Computed values

We ran PBEsol on HSE06 geometries on Ti on Ga's site next to interstitial O in β-Ga2O3 (space group C2/m) (charge 0, spin 1/2, on the Ga site with 6 O at a mean 2.00 Å, about C1 symmetry, nucleus: Ga with 4 O at 1.83 to 1.90 Å, 2.38 Å from the atom with the most spin) (remark: this charge is never the stable one) and found that its ⁶⁹Ga quadrupole coupling constant is 24.0 MHz and its net unpaired spin inside the atomic Voronoi polyhedron is -0.003 electrons. We ran HSE06 on Ca on Ga's site next to Zn on Ga's site in wurtzite GaN (space group P63mc) (charge -1, spin 1/2, about Cs symmetry, nucleus: Ga with 4 N at 1.92 to 1.94 Å, 1.92 Å from the atom with the most spin, mean of 2 alike) and found that its ⁶⁹Ga quadrupole coupling constant is 11.3 MHz, its quadrupolar asymmetry parameter η_Q is 0.84, its net unpaired spin inside the atomic Voronoi polyhedron is -0.006 electrons, its s-orbital spin population in the atom's PAW sphere is -0.006 electrons, its p-orbital spin population in the atom's PAW sphere is -0.012 electrons and its d-projected spin magnetization within the atom's PAW sphere is 0.009 electrons. We ran PBEsol on HSE06 geometries on the N_O–N_O center in InGaZnO4 (IGZO) (space group P2/m, no. 10) (Ga and Zn ordered in rows, charge +1, spin 1/2, on the O site with 2 Ga and 2 Zn at a mean 1.99 Å and the O site with 2 Ga and 2 Zn at a mean 1.99 Å, about C2h symmetry, nucleus: Ga with 3 O at 1.80 to 1.87 Å and 1 N at 1.85 Å, 1.85 Å from the atom with the most spin, mean of 2 alike) and found that its ⁶⁹Ga quadrupole coupling constant is -22.2 MHz and its net unpaired spin inside the atomic Voronoi polyhedron is 0.005 electrons.